Calculated properties

[HSE06@PBE] monoclinic HfZrO4 (#11), (010) facet, thickness t = 7.2 Å: calculated electronic band gap = 5.52 eV